DFT results

r2SCAN+rVV10 predicts that triclinic C7H12ClCuN5O6 in P-1 has an electron density of states mass of 8.4 m_e, an effective density of conduction states at 300 K of 6.1e+20 per cm³, a distance to the next conduction band of its spin of 0.00 eV, a distance to the conduction bottom of the other spin of 0.24 eV, a hole mass of 48 m_e and a hole density of states mass of 13 m_e.
r2SCAN+U gives orthorhombic Nd3Ti4O12 in Pnma an electron density of states mass of 2.2 m_e, an effective density of conduction states at 300 K of 8.1e+19 per cm³, a distance to the next conduction band of its spin of 0.00 eV, a hole mass of 19 m_e, a hole density of states mass of 13 m_e and an effective density of valence states at 300 K of 1.1e+21 per cm³.
r2SCAN+U predicts that monoclinic Sr2VO(PO4)2 in Cc has an electron density of states mass of 5.9 m_e, an effective density of conduction states at 300 K of 3.6e+20 per cm³, a distance to the next conduction band of its spin of 0.03 eV, a distance to the conduction bottom of the other spin of 0.82 eV, a hole mass of 6.5 m_e and a hole density of states mass of 9.1 m_e.
r2SCAN meta-GGA gives orthorhombic CuCdPtO4 in Imma an electron density of states mass of 4.6 m_e, an effective density of conduction states at 300 K of 2.5e+20 per cm³, a distance to the next conduction band of its spin of 0.04 eV, a hole mass of 3.3 m_e, a hole density of states mass of 4.2 m_e and an effective density of valence states at 300 K of 2.2e+20 per cm³.